Computed values

Crystal	Space group	System	Method	Remark	Result
cubic SiC (silicon carbide)	F4̄3m, cubic	substitutional N on the C site at the C-core 90° Shockley partial, Burgers vector 1/6⟨112⟩, line along ⟨110⟩, glide plane (111), core structure: glide set, with the double-period reconstruction, one defect per 12.3 Å of line	dielectric-dependent r²SCAN hybrid on r²SCAN geometries	the same calculation in r2SCAN missed its lab check in Si	defect–dislocation binding energy for q = +1, positive for attraction 0.48 eV
cubic InP (indium phosphide)	F4̄3m, cubic	As_In substitutional defect at a 90° Shockley partial with P core, Burgers vector 1/6⟨112⟩, line along ⟨110⟩, glide plane (111), core structure: glide set, with the double-period reconstruction, one defect per 16.7 Å of line	HSE06 on r²SCAN geometries	the same calculation in r2SCAN missed its lab check in Si	defect–dislocation binding energy at midgap EF, q = 0 at the core and q = +1 in the bulk, positive for attraction 0.99 eV; defect–dislocation binding energy for q = 0, positive for attraction 1.23 eV
cubic Al (aluminum)	Fm3̄m, cubic	Os_Al at the 60° 1/2⟨110⟩ dislocation, b = 1/2⟨110⟩, ξ ∥ ⟨110⟩, (111) glide plane, defect repeated periodically every 8.5 Å along the line	r²SCAN on PBEsol geometries	this method missed its lab check	defect–dislocation binding energy, positive for attraction 0.23 eV
cubic Ta (tantalum)	Im3̄m, cubic	Ge_Ta at a ⟨100⟩-type edge dislocation, ⟨100⟩(011) slip system, dislocation line along ⟨011⟩, one defect every 9.3 Å along the dislocation	DFT-PBEsol	the same calculation in r2SCAN missed its lab check	defect–dislocation binding energy, positive for attraction 1.84 eV
cubic Si (silicon)	Fd3̄m, cubic	Ga substituting for Si at an undissociated 60° dislocation, Burgers vector 1/2⟨110⟩, line along ⟨110⟩, glide plane (111), core structure: glide set, with a 5/7 ring and its core atoms paired along the line, one defect per 15.4 Å of line	HSE06 on r²SCAN geometries	the same calculation in r2SCAN missed its lab check	defect–dislocation binding energy for q = -1, positive for attraction 0.66 eV
cubic GaAs (gallium arsenide)	F4̄3m, cubic	substitutional Sn on the Ga site at a perfect screw dislocation, Burgers vector 1/2⟨110⟩, line along ⟨110⟩, core structure: glide set, reconstructed with a double period, one defect per 16.0 Å of line	HSE06 on r²SCAN geometries	the same calculation in r2SCAN missed its lab check in Si	defect–dislocation binding energy for q = +1, positive for attraction 0.48 eV
AlSb	F-43m	Sb on Al's site at the Al core of the 90° Shockley partial, Burgers vector 1/6⟨112⟩, line along ⟨110⟩, glide plane (111), core structure: glide set, with the double-period reconstruction, one defect per 17.5 Å of line	HSE06 on r²SCAN geometries	the same calculation in r2SCAN missed its lab check in Si; includes the potential of a charged line, which depends on the cell	binding energy to the dislocation (positive = attractive) at a Fermi level 0.37 eV above the VBM 1.72 eV; binding energy to the dislocation (positive = attractive) at a Fermi level 1.15 eV above the VBM 1.13 eV
cubic AlAs (aluminum arsenide)	F4̄3m, cubic	substitutional Be on the Al site at the Al core of the undissociated 60° dislocation, Burgers vector 1/2⟨110⟩, line along ⟨110⟩, glide plane (111), core structure: glide set, with a 5/7 ring and a single period, one defect per 16.1 Å of line	DFT (r2SCAN)	this method missed its lab check in Si; includes the potential of a charged line, which depends on the cell	binding energy to the dislocation (positive = attractive) at a Fermi level 0.4 eV above the VBM 0.93 eV; binding energy to the dislocation (positive = attractive) at a Fermi level 1.21 eV above the VBM 0.51 eV